NiAl5 (11-20) surface [P-3m1, No. 164], thickness t = 7.0 Å | HSE06 hybrid DFT | WF: 4.20 eV
ZrRhPdAu [Pmmm, No. 47], zinc at the palladium position (Zn_Pd), 1 out of 8 | HSE06 hybrid DFT | density of states within about 0.4 eV of the Fermi energy: 0.401 states/eV per atom